- CrSi2 in No. 180, C40 structure, in tension along [2-1-10], other stresses relaxed: r²SCAN Cr-Si bond length (most elongated bond of this type) under a tensile strain of 12.5% 2.782 angstrom, Cr-Si bond length (most elongated bond of this type) under a tensile strain of 15% 2.838 angstrom, Cr-Si bond length (most elongated bond of this type) under a tensile strain of 17.5% 2.897 angstrom, Cr-Si bond length (most elongated bond of this type) under a tensile strain of 20% 2.957 angstrom, Cr-Si bond length (most elongated bond of this type) under a tensile strain of 22.5% 3.024 angstrom